Formula & Symmetry & System & Method & Remark & Result \\
\hline
Y3InSc4Te4 & I4mm & - & r2SCAN & - & density of states N(E) averaged over approximately EF ± 0.4 eV 0.849 states/eV per atom; highest Γ-point phonon frequency of the simulation cell 266.3 cm⁻¹ \\
monoclinic Ag₂ZnGeS₃Te & #8 & - & MACE-MPA-0+D3(BJ) (machine-learned potential) & - & Voigt–Reuss–Hill shear modulus 13.00 GPa; isotropic Young's modulus in the Voigt–Reuss–Hill (VRH) scheme 36.24 GPa; Poisson's ratio νH in the Hill approximation 0.393; longitudinal acoustic velocity (polycrystalline average) 3.763 km/s; aggregate shear-wave velocity VS 1.578 km/s; Debye characteristic temperature from elastic data 186.9 K \\
MnPt5 & Cmmm & +2% biaxial strain in the (010) plane & SCAN+rVV10 & - & net spin moment 0.86 μB per atom \\
cubic sodium lithium phosphide (NaLi₂P) & #225 & - & HSE12 & - & theoretical band gap Eg 2.35 eV \\
tetragonal La₄Ru₄SiGe₃ & #107 & - & PET-OMAD-S (machine-learned potential) & - & bulk elastic modulus 80 GPa \\
Pb2CdSe2Te & P3m1 & - & PBEsol & - & lowest zone-centre optic mode frequency (negative when imaginary) 48.49 cm⁻¹ \\
monoclinic potassium mercury lead oxide (K₂HgPbO₄) & #10 & - & SevenNet-l3i5 (machine-learned potential) & - & mean atomic volume 16.9 Å3/atom \\
orthorhombic ordered In₀.₂₅Al₀.₇₅P & #38 & 1.5 GPa & vdW-DF3-opt2 & - & mean atomic volume 21.4 Å3/atom \\
orthorhombic HfZrTi₂Ta₄Ge₄ & #38 & 4 GPa & r2SCAN+SOC & - & mean atomic volume 17.4 Å3/atom \\
trigonal lutetium hafnium nitride (Lu₂HfN₃) & #164 & - & PBEsol & - & elastic tensor component C33 425.9 GPa; elastic tensor component C44 181.5 GPa; Poisson's ratio νH in the Hill approximation 0.191; longitudinal acoustic velocity (polycrystalline average) 5.908 km/s; aggregate shear-wave velocity VS 3.652 km/s; Debye characteristic temperature from elastic data 519.0 K \\
YCo2SiAs & I4mm & on the lattice of YCo2SiP & HSE06 & - & density of states N(E) averaged over approximately EF ± 0.2 eV 0.285 states/eV per atom; spin polarization around the Fermi energy 0.59 %; maximum spin magnetic moment on a single atom 0.950 μB \\
monoclinic potassium lanthanum bismuth sulfide (K₂LaBiS₄) & #10 & - & HSE06 & doubtful & hole effective mass (harmonic mean over directions) 0.982 mₑ \\